First-principles data

Q: What does DFT-r2SCAN give for RhPtSi (F-43m)?
A: The a-axis length is 5.620 Å.

Q: What does DFT (LDA) give for Pd2PtB2 (C2, no. 5)?
A: The electronic density of states near the Fermi level (within about 0.4 eV) is 0.165 states/eV per atom.

Q: What does HSE12 give for Mg3HfTiMnN6 (C2, no. 5)?
A: The calculated band gap is 1.9 eV.

Task: estimate the PBEsol+DMFT result for Ba2CoNiGa4 (P-1, no. 2).
Answer: largest long-lived d-shell local moment in the paramagnetic state 0.277 Bohr magnetons, max. d-shell μ_inst 1.410 Bohr magnetons and ratio of the quasiparticle effective mass to the band mass 1.231

Q: What does BEEF-vdW give for the (001) facet of Pt6Cu5As (Immm, no. 71) (17.6 Å slab)?
A: The electronic density of states near the Fermi level (within about 0.2 eV) is 0.447 states/eV per atom.

Task: estimate the vdW-DF3-opt2 result for the (110) facet of MgAg2Zn (Fm-3m, no. 225) (6.8 Å slab).
Answer: workfunction 4.4 eV

Task: estimate the DFT-PBEsol result for Fe2Co3 (R-3m, no. 166) (remark: not the ground state).
Answer: ΔH_f 0.1 eV/atom

Task: estimate the DFT (LDA) result for substitutional Ir in Ge (P-3m1, no. 164) (1/36 substitution) (remark: doubtful: it includes the strain energy of another functional's geometry).
Answer: energy of substitution 0.8 eV